First-principles data

Crystal; Symmetry; Case; Theory; Remark; Diffusion energy barrier [eV]
θ-alumina; -; gallium interstitial migration, path: the lowest for long-range travel along one line, charge +1; GGA-PBEsol; not checked against measurements; 0.49
wurtzite AlN; P63mc; Au migration by the interstitial mechanism, path: the lowest for long-range travel within one plane, charge -1; GGA-PBEsol; not checked against measurements; 0.49